Formula, System, Method, Remark, Maxwell-averaged electron ionisation rate coefficient ⟨σv⟩ at Te = 2 eV [m³/s], Maxwell-averaged electron ionisation rate coefficient ⟨σv⟩ at Te = 3 eV [m³/s], Maxwell-averaged electron ionisation rate coefficient ⟨σv⟩ at Te = 5 eV [m³/s], Maxwell-averaged electron ionisation rate coefficient ⟨σv⟩ at Te = 10 eV [m³/s]
gaseous Fe(cod), "name: (1,5-cyclooctadiene)iron", binary-encounter-Bethe (BEB) theory on Hartree-Fock orbitals with an ωB97M-V threshold, not checked against measurements; spin-contaminated, 1.7e-15, 8.5e-15, 4e-14, 1.8e-13
gaseous InCl(NMe3), name: chloro(trimethylamine)indium, binary-encounter-Bethe (BEB) theory on G0W0 levels//ωB97X-D3(BJ), not checked against measurements, 8.5e-16, 5.7e-15, 3.2e-14, 1.5e-13
gaseous CoH(CO)3, name: tricarbonylhydridocobalt, binary-encounter-Bethe (BEB) theory on G0W0 levels//ωB97X-D3(BJ), not checked against measurements, 4.4e-16, 2.7e-15, 1.6e-14, 8e-14
gaseous OsO2F, name: fluorodioxoosmium, binary-encounter-Bethe (BEB) theory on G0W0 levels//ωB97X-D3(BJ), not checked against measurements, 1.1e-16, 1.1e-15, 8.2e-15, 4.9e-14
gaseous ZnMe2(thf), name: dimethyl(tetrahydrofuran)zinc, binary-encounter-Bethe (BEB) theory on G0W0 levels//ωB97X-D3(BJ), not checked against measurements, 5e-16, 4.1e-15, 2.7e-14, 1.4e-13
gaseous Pt(CO)3(SMe2), name: tricarbonyl(dimethyl sulfide)platinum, binary-encounter-Bethe (BEB) theory on G0W0 levels//ωB97X-D3(BJ), not checked against measurements, 1.1e-15, 7e-15, 3.9e-14, 1.9e-13
gaseous InMe2F, name: fluorodimethylindium, binary-encounter-Bethe (BEB) theory on G0W0 levels//ωB97X-D3(BJ), not checked against measurements, 1.9e-16, 1.8e-15, 1.3e-14, 7.3e-14
gaseous Sc(OH)(OiPr)2, name: hydroxodiisopropoxoscandium, binary-encounter-Bethe (BEB) theory on Hartree-Fock orbitals with an ωB97M-V threshold, not checked against measurements, 3.4e-16, 3.3e-15, 2.5e-14, 1.4e-13